compound	symmetry	system	method	remark	result
the reaction MoNBr3* → MoNBr2* + Br* on Mo/N-terminated β-Mo2N(001)	-	-	optB88-vdW//rev-vdW-DF2	the same calculation in rev-vdW-DF2 missed its lab check	Ea from the adsorbed reactant 0.04 eV
Al(CH3CH(CH2)CH3)2(EtCp)* → Al(CH3CH(CH2)CH3)2* + EtCp* on the Al-terminated (10-11) surface of Ni2Al3	-	-	harmonic transition-state theory on rev-vdW-DF2	this method missed its lab check on barriers; an adsorbate's ring lies on the surface, and has nearly left its metal	lg(k_fwd/s⁻¹) at 200 °C 10.9; lg(k_fwd/s⁻¹) at 300 °C 11.2; lg(k_fwd/s⁻¹) at 400 °C 11.5
pristine (001) facet of m-HfO2	-	C atom (bonded to 2 F and C, and to O of the surface) of intact adsorbed hexafluorobutadiene, θ = 0.95 nm⁻²	r2SCAN ΔSCF on r2SCAN+rVV10 geometries	not checked against measurements; the surface is metastable, as it has a lower form; at best metastable, as a reacted form is lower; a bond of the surface opens; less sure, as electrons probably drifted into a level that the hole pulls down	C 1s binding energy shift relative to C bonded to 2 F and C in gas-phase C4F6 0.59 eV; relaxation contribution to the C 1s chemical shift, referenced to carbon bonded to 2 F and one C in the free C4F6 molecule -0.91 eV
fcc Rh Σ3(112)[1-10] symmetric tilt GB with Sn solute	-	areal solute density 1.41 atoms/nm²	DFT-PBEsol	the same calculation in r2SCAN missed its lab check	lowest segregation energy E_seg,min with respect to the most stable solute site in bulk Rh (negative if bound) -0.38 eV
Si(100)-(2×1), with one OH and one H on each dimer, and every OH on the same side of the row	-	C atom (in a molecule with no bond to the surface; bonded to H and 2 C; one of 4 alike) of intact adsorbed benzotriazole, coverage 0.85 per nm²	HSE06 ΔSCF on r2SCAN+rVV10 geometries	its lab check passed, but had no case like this; the surface is metastable, as it has a lower form	C 1s core ionization energy (relative to the vacuum level of the surface with no adsorbate, calibrated using one experimental peak) 290.05 eV
GaAs (gallium monoarsenide)	-	Ga-site Ir, charge +1, spin 1/2, about C3v symmetry, nucleus: As with 4 Ga at 2.45 to 2.46 Å, 6.14 Å from the atom with the most spin, mean of 3 alike	r2SCAN on HSE06 geometries	sensitive to the k-mesh	CQ(⁷⁵As) 13.3 MHz; Voronoi atomic spin population ρ 0.016 electrons
Ru (elemental ruthenium)	P63/mmc	brittle cleavage along a (0001) sheet of Os solutes occupying Ru lattice sites, 3.95 Os atoms/nm² (1 per 4 primitive surface cells), charge-neutral supercell, cleaved between atomic layers 2.13 Å apart	PBEsol on rescaled r2SCAN geometries	not checked against measurements	relaxed work of separation W_sep (both surfaces combined) 6.20 J/m²
clean (0001) surface of β-Si3N4	-	surface N atom (bonded to 3 Si, and to Hf of the adsorbate; level with the adsorbate-free surface's top heavy atom) beside reacted HfCp(NMe2)3 (split into C11H22HfN3 (on N and Si) and H (on N)), θ = 0.67 nm⁻²	r2SCAN+rVV10	the surface is metastable, as it has a lower form; other products may be lower	shortest N–Si bond length 1.79 Å; length of the longest nitrogen–silicon bond 1.83 Å; d(N–Hf_ads) 2.34 Å
CoAl	Pm-3m	in tension along [110], other stresses relaxed	DFT (r2SCAN)	run without spin, though a magnetic state lies lower at the highest stress	smallest Christoffel matrix eigenvalue ρv² over all directions at 7.5% tensile strain 29.5 GPa; smallest Christoffel matrix eigenvalue ρv² over all directions at 10% tensile strain 9.5 GPa
amorphous Ga-Zn oxide (Ga:Zn = 5:1)	-	O atom (bonded to 2 Ga and 2 Zn; 2.59 Å from the defect) at an O vacancy holding two H (charge +2; as one H on metal and a hydroxyl; the missing O was bonded to 2 Ga and 1 Zn; nearest metals Ga at 1.8 Å, Ga at 2.1 Å, Zn at 2.5 Å, Ga at 2.9 Å and Ga at 3.1 Å)	HSE06 on r2SCAN geometries	such values missed their lab check; a learned potential made the glass	¹⁷O NMR quadrupolar coupling parameter C_Q 3.60 MHz
an O vacancy with added H and F near the interface of amorphous SiO2 on amorphous InGaZnO4	-	1.2 Å into the amorphous InGaZnO4 from interface 2	hybrid DFT (HSE06)	one site in one model; a metastable level; the glass itself may hold the carrier; this method missed its lab check	+1/0 CTL referenced to the VBM of amorphous InGaZnO4 2.09 eV
amorphous 2:1:3 indium-gallium-zinc oxide	-	13 O atoms (those within 4 Å of the defect) at an O vacancy (charge 0; the missing O was bonded to 3 In and 1 Zn; nearest metals Zn at 1.9 Å, In at 1.9 Å, In at 2.1 Å, In at 2.3 Å and Ga at 3.3 Å)	DFT (r2SCAN)	not checked against measurements; a learned potential made the glass	initial-state ⟨EB(defect) − EB(no defect)⟩ for the O 1s level of the same atoms 0.05 eV
ordered Hf0.5Zr0.5O2	Pc	Hf-site Sc complexed with Hf-site Si, polar orthorhombic phase, Hf and Zr in alternate (001) planes, charge 0, spin 1/2, about C1 symmetry, nucleus: O with 1 Si at 1.76 Å, 1 Zr at 2.50 Å and 1 Sc at 2.80 Å, with the most spin	PBEsol on HSE06 geometries	a lower, rearranged state exists	¹⁷O isotropic hyperfine coupling constant -29.1 MHz; A_dip(¹⁷O) (A∥ = A_iso + 2A_dip) -92.9 MHz; CQ(¹⁷O) -8.40 MHz; Voronoi atomic spin population ρ 0.606 electrons
amorphous 1:2:1 indium-gallium-zinc oxide	-	Zn atom (bonded to 3 O; to 4 O without the defect; 1.91 Å from the defect) at an O vacancy (charge 0; the missing O was bonded to 1 In, 1 Ga and 1 Zn; nearest metals Ga at 1.7 Å, In at 1.8 Å, Zn at 1.9 Å, Ga at 3.7 Å and In at 4.0 Å)	LAK on r2SCAN geometries	such values missed their lab check; a learned potential made the glass	⁶⁷Zn quadrupole coupling C_Q (eQV_zz/h) -36.6 MHz
WC (tungsten monocarbide)	P-6m2	Ti diffusion by exchange with a vacancy, substitutional on the W site, paired with V_W	RPBE on r2SCAN geometries	the same calculation in r2SCAN missed its lab check; may not be converged with the cell's size	Q at fixed vacancy concentration 3.37 eV
a-InGaO (In:Ga = 3:1)	-	In atom (bonded to 6 O at 2.10 to 2.36 Å) (the highest in coupling of 3 such), pristine, quenched model 8	DFT (r2SCAN)	such values missed their lab check, which had only other elements; a learned potential made the glass; the sign means little, as η is near 1	nuclear quadrupole interaction constant C_Q(¹¹⁵In) 144 MHz; electric field gradient asymmetry parameter 0.98
adsorbate-free InP(111)A in its (2×2) phase	-	reaction AsH3(g) → AsH2* + H* (dissociative adsorption; AsH2 goes to the In atom and H to the P atom) at two bonded surface atoms (bare In and bare P), surface cell area 1.80 nm²	RPBE//r2SCAN+rVV10	not checked against measurements	adsorption energy prior to reaction, negative for binding 0.03 eV; reaction energy with the separated reactants as the zero of energy, to the product -0.45 eV
near-interfacial O_i defect in an a-ZrO2/a-Al2O3 stack	-	at a depth of 0.9 Å in amorphous Al2O3 from interface 1, bonded to 2 Al + 1 Zr for q = +2 and to 3 Al for q = -2	HISS	one site in one model; a metastable level in HSE06; the defect moves or rebonds away from this site; its depth differs with its charge; the same calculation in HSE06 missed its lab check	0/-1 CTL referenced to the VBM of amorphous ZrO2 3.88 eV
interfacial Ru in a coherent heterostructure of Cu(111) and two h-BN layers	-	area per solute 0.66 nm², supercell with 1:1 surface cells, rotation angle 0°, in-plane strains in BN of 0.7% and 0.7%	r2SCAN+rVV10	not checked against measurements; an idealized interface, with no sites tried inside the BN	E_seg at the most favorable segregation site, relative to a substitutional site in bulk Cu (negative if bound) 0.15 eV
MgAl2O4 spinel	Fd-3m	interstitial Si	DFT (r2SCAN)	the spin is unsure; a lower state may be missing	unpaired electron number in the q = +2 state 0.0; unpaired electron number in the q = 0 state 2; unpaired electron number in the q = -1 state 1; unpaired electron number in the q = -2 state 0.0; Si site-projected magnetic moment inside the PAW augmentation sphere, defect charge 0 0.51 μB; Si site-projected magnetic moment inside the PAW augmentation sphere, defect charge -1 0.22 μB
Sc-doped Σ7 (321)[-111] symmetric tilt grain boundary in bcc Mo	-	Mo substitutional site, 2.9 Å off the boundary plane, 1 solute/0.93 nm²	DFT (r2SCAN)	this method missed its lab check	energy change on moving the solute from a substitutional site in bulk Mo to the segregation site 0.11 eV
bimolecular gas-phase exchange Ga(C2H5)3 + In(CH3)3 → Ga(C2H5)2(CH3) + In(C2H5)(CH3)2	-	-	r2SCAN-D4 on a saddle from the learned potential OrbMol-v2	not checked against measurements; DFT didn't confirm this saddle	relative electronic energy ΔE of the singlet TS (separated reactants as zero) -49.7 kJ mol⁻¹
(111)-oriented bixbyite In2O3 with a bare surface	-	surface In atom (bonded to 5 O, and to O of the adsorbate; 0.9 Å below the adsorbate-free surface's top heavy atom) beside intact adsorbed iPrOH, θ = 0.56 nm⁻²	HSE06 ΔSCF on r2SCAN+rVV10 geometries	-	XPS chemical shift of In 3d5/2 from the substrate component -0.07 eV
bare Cu(110)	-	surface Cu atom (bonded to 11 Cu, and to Co of the adsorbate; 1.2 Å below the adsorbate-free surface's top heavy atom) beside the adsorbed product of the step CoCp(CO)2 → Co(C5H5)(CO)* + CO*, coverage 0.93 per nm²	r2SCAN+rVV10	the product may have lower forms	smallest bonded Cu–Cu distance 2.45 Å; maximum bond distance r_max(Cu–Cu) 2.54 Å; d(Cu–Co_ads) 2.70 Å